* F at an interstitial site in a-InGaZnO4, mean over 5 sites with 1 Ga + 1 Zn around the defect's anion, Fermi level at the conduction band minimum, against ½F2: hybrid DFT (HSE06) (remark: a learned potential made the glass; not checked against measurements) formation energy at charge -1 -3.19 eV
* CH3CH2C* ⟶ CH3CHC* + H* at the Si-terminated (011) facet of IrSi (lattice constants b < a < c): optB88-vdW//rev-vdW-DF2 (remark: not checked against measurements) reaction energy at infinite separation of the adsorbed species 0.00 eV
* amorphous Al2O3 with 7.2 OH per nm², W(CO)6 adsorbed on a full inhibitor layer of (dimethylamino)trimethylsilane (bound by SiMe3(NMe2) + H* → SiC3H9* + C2H7N; 2.7 per nm²), 1.11 nm² cell, gas at 10 Pa: transition-state theory on optB88-vdW//r2SCAN+rVV10 (remark: not checked against measurements; one patch of a glass that a learned potential made; the slab has a lower form; with estimated vibrations) lg θeq for molecular adsorption at 250 °C, with no reactions considered -5.5
* nickel monoaluminide (Pm-3m, no. 221), Nb substitutional on Al (NbAl): DFT (PBEsol) (remark: not checked against measurements) relative formation energy of Nb (most stable site = 0) under extreme Ni-rich conditions, at which a native defect forms at no energy cost 0.00 eV, relative formation energy of Nb (most stable site = 0) under extreme Al-rich conditions, at which a native defect forms at no energy cost 0.00 eV, relative formation energy of Nb (most stable site = 0) at chemical potentials midway between the two limits 0.00 eV
* cubic diamond (carbon), Mg substitutional (MgC), q = -2: r2SCAN + T-matrix (remark: not checked against measurements) resonance frequency for phonon scattering 9.5 THz
* gaseous CH2: r2SCAN-D4//PBE0-D3(BJ) E(BS singlet) − E(triplet) 33.6 kJ/mol
* amorphous In-Ga-O with In:Ga = 3:1, O atom (bonded to 4 In at 2.07 to 2.30 Å), quenched structure 1, no defects: HSE06 on r2SCAN geometries (remark: such values missed their lab check; a learned potential made the glass) C_Q(¹⁷O) 3.34 MHz
* clean (-111)-oriented monoclinic HfO2 surface, C atom (in C6H18HfN3; bonded to 3 H and N; one of 6 alike) of the adsorbed product of the step Hf(NMe2)4 → Hf(NMe2)3* + NMe2*, adsorbed at an areal density of 0.76/nm²: r2SCAN ΔSCF on r2SCAN+rVV10 geometries (remark: its lab check passed, but had no case like this; the product may have lower forms) C 1s XPS binding energy referred to the vacuum level of the surface before adsorption and calibrated to a single measured peak 290.99 eV
* CH2CCHC(CH2)O adsorbed on Mo(111): optB88-vdW//rev-vdW-DF2 (remark: the same calculation in rev-vdW-DF2 missed its lab check) formation energy referenced to gas-phase CH4, H2O and H2 3.07 eV
* gaseous MoCl3(OiPr)⁺, doublet, cation of: trichloro(isopropoxo)molybdenum: ωB97X-D3(BJ) widest angle at molybdenum between Mo–Cl and Mo–O bonds 118 degrees
* a-InGaZnO (In:Ga:Zn = 2:3:1), Zn atom (bonded to 4 O; 3.22 Å from the defect) at an O vacancy holding one H (charge -1; as H on metal; the missing O was bonded to 1 In and 2 Ga; nearest metals Ga at 2.0 Å, In at 2.1 Å, Ga at 2.2 Å, Ga at 2.6 Å and Ga at 3.4 Å): LAK on r2SCAN geometries (remark: such values missed their lab check; a learned potential made the glass; it may ionize in a larger cell; metals trap two of the electrons, and in HSE06 such forms are almost never as stable as charge +1) ⁶⁷Zn quadrupolar coupling constant C_Q 17.3 MHz
* free-standing (0001) film of 4 cation layers cut from hexagonal (P-3m1) La2O3, indexing cell 3.9 × 3.9 × 6.1 Å, surface cell 2×2, H2O coverage per face: 5 per 53 Å²: r2SCAN+rVV10 (remark: not checked against measurements; the film left that phase as it relaxed, and what it became depends on the search; the phase may yet survive in DFT) surface excess energy per unit area relative to the parent crystal and gaseous H2O at 0 K, averaged over both sides -1.063 J m-2, energy relative to the bulk hexagonal (P-3m1) phase and free H2O at 0 K -443.3 meV per cation
* substitutional Cl on the O site in amorphous Ga-Zn-O (Ga:Zn = 2:1), at the oxygen site whose three bonds to gallium measured 1.87, 1.90 and 1.94 Å before defect formation: DD-PBE0 (remark: a learned potential made the glass; not checked against measurements; one site in one model) reaction energy for filling the oxygen vacancy with ½Cl2 (charge state 0 → +1, Fermi level at the CBM, negative if favorable) -0.86 eV, reaction energy for filling the oxygen vacancy with ½Cl2 (charge state +2 → +1, Fermi level at the CBM, negative if favorable) -3.27 eV
* Te at the Σ9 (221)[1-10] symmetric tilt grain boundary in fcc Cu, one solute atom per 0.77 nm²: DFT (PBEsol) (remark: only its sign in r2SCAN was checked against measurements) ΔW_sep per solute atom (Rice-Wang), solute at the most stable site of either fracture surface, negative for embrittlement -2.40 eV
* an isolated pair of neutral Ne and Os atoms, lowest electronic state found: scalar-relativistic r2SCAN relative energy E_rel of the second-lowest vs. the lowest electronic configuration found at 0.9 Å 0.84 eV, relative energy E_rel of the second-lowest vs. the lowest electronic configuration found at 1.3 Å 0.81 eV, relative energy E_rel of the second-lowest vs. the lowest electronic configuration found at 1.4 Å 0.19 eV, relative energy E_rel of the second-lowest vs. the lowest electronic configuration found at 1.6 Å 0.03 eV, relative energy E_rel of the second-lowest vs. the lowest electronic configuration found at 1.8 Å 0.47 eV, relative energy E_rel of the second-lowest vs. the lowest electronic configuration found at 2.4 Å 0.22 eV
* single Cu adatom on monolayer h-BN: DFT (PBEsol) (remark: the same calculation in r2SCAN+rVV10 missed its lab check on barriers) hopping diffusion barrier E_hop along the lowest-barrier direction 0.127 eV
* hcp Ru (P63/mmc), Sn on Ru's site next to a vacancy of Ru, in the lowest form on its migration path: DFT (PBEsol) (remark: a rival form or path lies close; this method missed its lab check) minimum principal component of the elastic dipole tensor (positive = expansive) 1.5 eV, second-largest principal component of the elastic dipole tensor (positive if the defect expands the lattice) 1.7 eV, highest principal component of the elastic dipole tensor, P_max (positive for expansion of the host) 7.4 eV
* a-InGaZnO (In:Ga:Zn = 2:1:2), Zn atom (bonded to 4 O; 3.10 Å from the defect) at an O vacancy (charge +2; the missing O was bonded to 2 In and 1 Zn; nearest metals In at 2.3 Å, In at 2.4 Å, Zn at 2.8 Å, In at 2.8 Å and In at 3.1 Å): LAK on r2SCAN geometries (remark: such values missed their lab check; a learned potential made the glass) ⁶⁷Zn quadrupolar coupling constant C_Q 29.4 MHz
* unimolecular decomposition of MoHCl4(g) to MoCl4(g) and H(g): r2SCAN-D4//ωB97X-D3(BJ) (remark: not checked against measurements) bond strength (BDE, 0 K) 1.37 eV
* IrBi2 (P21/c), r2SCAN structure, axes b < a < c: PBEsol + Boltzmann transport with a constant mean free path (remark: not checked against measurements; without dispersion, so weakly bound layers or chains may lie too far apart) orbital magnetoresistance with the field perpendicular to the current (three-axis average, field × mean free path = 100 T nm) 3.6 %, orbital magnetoresistance with the field perpendicular to the current (three-axis average, field × mean free path = 1000 T nm) 140 %, relative resistivity change from orbital motion in a longitudinal magnetic field, averaged over three axes at Bℓ = 100 T nm 1.6 %, relative resistivity change from orbital motion in a longitudinal magnetic field, averaged over three axes at Bℓ = 1000 T nm 25 %
* copper at the coincidence-lattice interface of molybdenum (110) with the oxygen-terminated (0001) face of α-quartz SiO2, substitutional at the most loosely packed Mo site, 1.19 nm² per solute, 17:6 supercell matching, rotation 4.7°, in-plane strain in SiO2 of -0.9% and -4.3%: DFT (r2SCAN) (remark: not checked against measurements; an idealized interface, with no sites tried inside the SiO2; the partner has distorted) energy of the segregated solute minus that of the solute on a substitutional site in bulk Mo 0.07 eV
* Gd-doped layered hexagonal AlN (8.33% of cation sites, layers held flat), in-plane lattice fixed to that of wurtzite (0001) at +3% biaxial strain, one Al44Gd4N48 special quasirandom structure: HSE06 on r2SCAN+rVV10 geometries (remark: not checked against measurements; 4f levels left out) highest occupied eigenvalue with the wurtzite film's set to zero (anion alignment) 1.09 eV, anion-aligned CBM shift from the wurtzite film 0.19 eV
* the gas-phase dissociation Ru(acac)2(CO) → Ru(acac)2 + CO, acac: acetylacetonato: B2GP-PLYP-D3(BJ)//ωB97X-D3(BJ) (remark: not checked against measurements) bond strength (BDE, 0 K) 1.98 eV
* H interstitial in amorphous In-Sn-Zn-O (In:Sn:Zn = 3:1:2), charge state +1, H forms a hydroxyl on an O with one Sn (2.10 Å) and two In neighbours (2.26, 2.60 Å), nearest other O 2.22 Å from H: DFT (r2SCAN) (remark: a learned potential made the glass; this method's wavenumbers just missed their lab check) harmonic O–H bond-stretching wavenumber 3581 cm-1, d(O–H) 0.976 Å, net charge on H by Bader partitioning 0.60 e
* unimolecular decomposition of SnClBr(g) to SnBr(g) and Cl(g): r2SCAN-D4//ωB97X-D3(BJ) (remark: not checked against measurements) bond strength (BDE, 0 K) 3.93 eV
* F2 adsorbed on F-terminated Si(100)-(2×1) with one F per dimer atom, molecular adsorption, coverage 0.85 nm⁻²: ωB97M-V//r2SCAN+rVV10 (remark: not checked against measurements; at best metastable, as a reacted form is lower in r2SCAN+rVV10) adsorption energy (negative if bound) -0.13 eV
* m-HfO2(-111) fluorinated to 18.3 F per nm², reaction Hf(HCOO)3* + F* + HCOOH(g) → Hf(HCOO)4* + HF(g) at a top Hf atom (originally bonded to already come out onto the surface, 6.3 Å from its site, and has 6 F), restructured surface, 1.31 nm² supercell: r2SCAN+rVV10 (remark: not checked against measurements; the surface has many rebuilt forms, and lower ones may exist; the surface is metastable, as it has a lower form) ΔE_uptake of the ligand -0.26 eV
* titanium disilicide (Fddd, no. 70), freestanding (001) thin film (t = 1.49 nm), 7-atomic-layer slab, current in the [100] direction at 300 K, axes chosen so that a < b < c: PBEsol on rescaled r2SCAN geometries (remark: not checked against measurements) Sharvin conductance per width GSh/W at a Fermi-level offset of -0.2 eV 10.2 G₀/nm, Sharvin conductance per width GSh/W at a Fermi-level offset of -0.1 eV 9.35 G₀/nm, Sharvin conductance per width GSh/W at a Fermi-level offset of +0.1 eV 9.22 G₀/nm, Sharvin conductance per width GSh/W at a Fermi-level offset of +0.2 eV 11.5 G₀/nm
* bare W(100), one impact of a neutral 15 eV He atom, incident along the normal, on a line that passes 1.86 Å from W at the top and 1.99 Å from W at the top, slab at 0 K, depths below the host's highest atom, negative above it: r2SCAN molecular dynamics (remark: one trajectory, not a mean) kinetic energy of the projectile at t = 0.5 fs 14.93 eV, kinetic energy of the projectile at t = 2.9 fs 14.77 eV, kinetic energy of the projectile at t = 5.4 fs 14.39 eV, kinetic energy of the projectile at t = 7.8 fs 13.60 eV, kinetic energy of the projectile at t = 10.4 fs 12.01 eV, kinetic energy of the projectile at t = 13.3 fs 9.47 eV
* dinickel silicide (Pnma, no. 62), off-center H_Ni, Ni (4c), 1NN: Si, 2.29 Å: RPBE + defect scattering theory (remark: not checked against measurements) isotropic average of the dilute-limit defect resistivity per at.% 11.7 μΩ cm per at.%
* gaseous TeH(NEtMe)⁻, doublet, in loosely held pieces, anion of: (ethylmethylamido)hydridotellurium: ωB97X-D3(BJ) Te partial atomic charge (Hirshfeld) -0.76 e, Hirshfeld spin population on the Te atom 0.02
* the reaction H2* + Cl* → HCl* + H* on Al/Sc-terminated Al3Sc(111): harmonic transition-state theory on optB88-vdW//rev-vdW-DF2 (remark: the same calculation in rev-vdW-DF2 missed its lab check on barriers) log10 of the forward reaction rate per site in s⁻¹ at unit coverages and 200 °C -1.5, log10 of the forward reaction rate per site in s⁻¹ at unit coverages and 300 °C 0.9, log10 of the forward reaction rate per site in s⁻¹ at unit coverages and 400 °C 2.5, log10(k_rev/s⁻¹) at 300 °C, per site at unit coverages 11.0